First-principles data

Compound & Space group & Method & Remark & Result \\
\hline
CsLi$_2$BaCl$_5$ & P4/mmm, tetragonal & r2SCAN+rVV10 & - & lowest Γ-point optical vibrational wavenumber 45 1/cm; highest zone-centre vibrational frequency including the LO shift 417 1/cm; average frequency of the IR-active modes 100 1/cm \\
NdTiNbO$_6$ & P2$_1$/c, monoclinic & r2SCAN, of the electrons alone, at long wavelengths & - & refractive index n 2.315; birefringence δ 0.167 \\
Rh6Sn5B2 & P-62m & DFT (r2SCAN) & - & room-temperature resistivity 19 μΩ-cm \\
LiTi$_2$NbIn$_2$ & P4/mmm, tetragonal & DFT (r2SCAN) & the magnetic order is undecided & magnetic moment 0.0 Bohr magnetons per atom \\
BaSn2Bi & P4/mmm & r2SCAN, for the best-conducting or the mean polarisation & - & lowest plasmon energy ħω_p (highest-conductivity or averaged polarization) 11.00 eV \\
ScInOCl2 & Cmcm & r2SCAN+rVV10 & - & ρ 3.59 g/cm³; energy relative to competing phases 111 meV per atom; energy of cohesion 4.77 eV atom⁻¹ \\
pyrochlore Y2Ti2O7 & Fd-3m & PBE0 & - & magnetic moment 0.0 Bohr magnetons per atom \\
YAlC & Cmcm, orthorhombic & DFT-PBEsol & - & product λ⟨ω²⟩ of EPC constant and mean square phonon frequency 341 meV²; logarithmic average phonon frequency ω$_{log}$ 32.6 meV \\
Tb$_2$RhSi$_3$ & P6/mmm, hexagonal & DFT (r2SCAN) & 4f moments left out & magnetic moment 0.0 Bohr magnetons per atom \\
PaNi2 & Fd-3m & DFT (r2SCAN) & - & ρ 13.10 g/cm³; energy relative to competing phases 50 meV per atom; energy of cohesion 5.55 eV atom⁻¹; total density of states (TDOS) at E$_F$ 1.47 per eV per atom \\
Li6Au7Al16 & Fm-3m & DFT-PBEsol & - & atomic volume 17 Å³ per atom \\
CdBr$_2$ & Cmcm, orthorhombic & HSE06+D3 & - & magnetic moment 0.0 Bohr magnetons per atom \\
SrNiPF & P4/nmm, tetragonal & phonons alone in PBEsol, at 300 K & - & 300 K mean free path of conduction electrons 3.6 nm \\
LiSnAs & R3m, rhombohedral & DFT (r2SCAN) & - & formation enthalpy -0.4 eV atom⁻¹ \\
Cs$_2$TlBiBr$_6$ & Fm$\bar{3}$m, cubic & r2SCAN+rVV10 & - & electron effective mass m* 0.29 mₑ \\
ThTe$_2$S & P2$_1$/m, monoclinic & r2SCAN+rVV10 & - & formation enthalpy -1.4 eV atom⁻¹ \\